Calculated properties

- Mn3CrSe6(11-20) in R-3: r2SCAN surface energy σ 0.52 J m⁻²
- K6Co2O7(110) in P21/c: r2SCAN+U (remark: may be polar) surface energy σ 0.43 J m⁻²
- GdIrSi3(101) in I4mm: r2SCAN surface energy σ 1.41 J m⁻²
- Cu3Nb2O8(112) in P-1: r2SCAN surface energy σ 0.78 J m⁻²
- BaSrDy4O8(010) in Pmc21: r2SCAN surface energy σ 0.95 J m⁻²
- Y4Ga2O(010) in P21/m: PBEsol surface energy σ 1.16 J m⁻²
- InSe(211) in I4/mmm: r2SCAN+rVV10 surface energy σ 0.39 J m⁻²
- YSbTe(210) in Pnma: r2SCAN surface energy σ 0.65 J m⁻²
- Tl3AsSe3(21-31) in R3m: r2SCAN+rVV10 surface energy σ 0.37 J m⁻²
- Mg4Te3Se(110) in P-43m: r2SCAN+rVV10 (remark: perhaps lowered by a distortion) surface energy σ 0.63 J m⁻²
- Nb3GaC2(10-11) in P63/mmc: r2SCAN surface energy σ 2.24 J m⁻²
- CaIr2GaSi(102) in P4/nmm: r2SCAN surface energy σ 1.59 J m⁻²
- LaNi5Ge2 in Immm, (011) surface, no spin: r2SCAN surface energy σ 1.47 J m⁻²
- MoCoB(112) in Pnma, no spin: r2SCAN surface energy σ 3.31 J m⁻²
- Sr2In2SnS7(001) in P21/m: r2SCAN+rVV10 (remark: perhaps lowered by a distortion) surface energy σ 0.73 J m⁻²
- Fe2Co2Al(0001) in R-3m: r2SCAN surface energy σ 2.70 J m⁻²
- WGeAs(20-1) in C2/m: PBEsol surface energy σ 1.43 J m⁻²
- B11 TiCu(102): r2SCAN surface energy σ 2.15 J m⁻²
- La3SbO7(110) in Cmcm: r2SCAN surface energy σ 1.09 J m⁻²
- Li2CdI4(110) in I-42m: r2SCAN+rVV10 surface energy σ 0.25 J m⁻²
- PbPtTe(211) in P213: r2SCAN surface energy σ 0.66 J m⁻²
- Fe7Ni2(01-12) in P-3m1: r2SCAN surface energy σ 2.45 J m⁻²
- CaAl2P2(21-30) in P63/mmc: r2SCAN surface energy σ 0.98 J m⁻²
- SnS2O6F2(001) in P21/c: r2SCAN+rVV10 surface energy σ 0.27 J m⁻²